With RPBE on rescaled rev-vdW-DF2 geometries, we obtain for Co/Si-terminated CoSi(100) with one Co atom 0.9 Å below the surface replaced by Pd (remark: the same calculation in rev-vdW-DF2 missed its lab check on pure metals; the clean slab may be magnetic) an E_f(Pd_Co) vs. solid Pd and FM bulk Co of 0.09 eV. Calculations on a single niobium atom substituted into the tungsten lattice 3.1 Å beneath the (100) face with r2SCAN+rVV10 on rescaled rev-vdW-DF2 geometries (remark: the same calculation in rev-vdW-DF2 missed its lab check on pure metals) yield an energy to replace one tungsten atom with niobium using the elemental solids as reservoirs of -0.34 eV and an energy change on moving the impurity to this site from an equivalent site 4.6 Å below the surface of -0.15 eV. Calculations on one Sc dopant at a first-layer Rh lattice site of the Rh(110) slab with r2SCAN+rVV10 on rescaled rev-vdW-DF2 geometries (remark: the same calculation in rev-vdW-DF2 missed its lab check on pure metals) yield an energy to replace one rhodium atom with scandium using the elemental solids as reservoirs of -3.18 eV. Calculations on substitutional Rh at the Ti site 4.6 Å below the Si/Ti-terminated C54-TiSi₂(131) surface (unit cell with a < b < c) with BEEF-vdW on rescaled rev-vdW-DF2 geometries (remark: the same calculation in rev-vdW-DF2 missed its lab check on pure metals) yield an energy to replace one titanium atom with rhodium using the elemental solids as reservoirs of 0.33 eV.